Calculated properties

| Compound | Space group | System | Method | Result | measured |
|---|---|---|---|---|---|
| ilmenite TiFeO3 | R-3 | - | r2SCAN meta-GGA | lattice constant a 5.083 Å; lattice constant c 13.76 Å; density 4.909 g/cm³; mean distance to the nearest neighbour 1.932 Å; shortest distance between two atoms 1.903 Å | a = 5.088, c = 14.093 Å (ilmenite), density 4.786 g/cm³ (ilmenite, from unit cell) |
| CdIn₂Se₄ | I4̄2m | (101) surface, 10.6-Å-thick slab | revTPSS | electron affinity 4.67 eV | - |
| W | - | (110) surface, 13.4-Å-thick slab | PET-MAD-S 1.6 (machine-learned potential) | surface energy 3.51 J/m² | W (Im-3m): mean surface energy 2.9 J/m² (crystal-vapour) |
| Zr2As3P | Pm | - | DFT (PBEsol) | density of states within about 0.4 eV of the Fermi level 0.195 states/eV per atom | - |